First-principles data

With r²SCAN, we obtain for a nanosheet of triclinic niobium oxide dibromide (space group P-1, triclinic) (layer number N = 1) a calculated band gap of 1.12 eV.
With WC, we obtain for the (100) surface of Nb2WSi2 (space group P4/mbm) (9.8 Å film) a calculated band gap of 0.00 eV.
Calculations on tetragonal Cs4CaF5 (space group I4/m, tetragonal) with LDA yield a calculated band gap of 0.00 eV.
With r²SCAN, we obtain for the (11-20) surface of VFeSb (space group P63/mmc) (4.3 Å film) (remark: doubtful) a calculated band gap of 0.00 eV.
Calculations on the (110) surface plane of tetragonal Ta4Rh5In (space group P4/mmm, tetragonal) (film thickness 6.1 Å) with r2SCAN+rVV10+SOC yield a calculated band gap of 0.00 eV.
Calculations on the (110) surface plane of tetragonal Ti4CO (space group I4_1md, tetragonal) (film thickness 7.4 Å) with HSE06 yield a calculated band gap of 0.00 eV.
With HSE06, we obtain for monoclinic MgAg2SiTe3S (space group Cm, monoclinic) a calculated band gap of 1.44 eV.
With HSE06, we obtain for the (110) surface plane of cubic MnNiSn (space group F-43m, cubic) (film thickness 4.1 Å) a calculated band gap of 0.00 eV.
Calculations on the (100) surface plane of orthorhombic BeHg2Te3 (space group Cmc2_1, orthorhombic) (film thickness 13.1 Å) with HISS yield a calculated band gap of 2.10 eV.
With GGA-PBEsol, we obtain for rhombohedral Ca3Ag2Al7 (space group R-3m, rhombohedral) a calculated band gap of 0.00 eV.
With PBEsol+DMFT, we obtain for the (100) surface of SmRh2Ge2 (space group I4/mmm) (4.1 Å film) (remark: 4f levels left out) a calculated band gap of 0.00 eV.
Calculations on the (110) surface of VMn2Ga (space group Fm-3m) (8.1 Å film) with PBEsol+DMFT yield a calculated band gap of 0.00 eV.
With HSE06, we obtain for cubic ZnCuCr4Se8 (space group F-43m, cubic) a calculated band gap of 0.00 eV.
Calculations on the (10-11) surface plane of trigonal Ta10Ge7 (space group P-31m, trigonal) (film thickness 8.4 Å) with HSE06 yield a calculated band gap of 0.00 eV.
Calculations on a nanosheet of orthorhombic sodium tin bromide (space group Cmc2_1, orthorhombic) (thickness of 2 layers) with HSE06 yield a calculated band gap of 3.05 eV.
With HSE06, we obtain for the (110) surface plane of monoclinic Li2CaBr4 (space group C2/m, monoclinic) (film thickness 8.1 Å) a calculated band gap of 5.64 eV.
Calculations on the (110) surface plane of cubic VRuIrGa (space group F-43m, cubic) (film thickness 6.4 Å) with vdW-DF-cx yield a calculated band gap of 0.00 eV.
With r²SCAN, we obtain for the (010) surface plane of orthorhombic YTaN2 (space group Pnma, orthorhombic) (film thickness 6.4 Å) a calculated band gap of 0.00 eV.
Calculations on LaRhAsO (space group P4/nmm) with GGA-PBEsol yield a calculated band gap of 0.00 eV.
Calculations on a (110) thin film of CrMnAl2 (with a thickness of about 10 Å) with HISS yield a calculated band gap of 0.00 eV.
With mBEEF, we obtain for hexagonal CsVI3 (space group P6_3/mmc, hexagonal) (remark: not the ground state) a calculated band gap of 1.87 eV.
Calculations on a sheet of CaMgSbI (space group R-3m) (1 layer) with HSE12+SOC yield a calculated band gap of 2.10 eV.
Calculations on the (110) surface plane of tetragonal NiTaO4 (space group I4_1md, tetragonal) (film thickness 7.0 Å) with GW (G₀W₀@r2SCAN) yield a calculated band gap of 1.90 eV.
Calculations on trigonal Nb6CN2 (space group P-31m, trigonal) with rev-vdW-DF2 yield a calculated band gap of 0.00 eV.